Computed values

SrIrCuSi$_2$ (strontium iridium copper silicide) (I-4m2, tetragonal) was studied in DFT-r2SCAN, where its average QTAIM atomic volume of Sr equals 16.9 Å³, its average QTAIM atomic volume of Ir equals 24.5 Å³, its average QTAIM atomic volume of Cu equals 14.0 Å³ and its average QTAIM atomic volume of Si equals 16.4 Å³.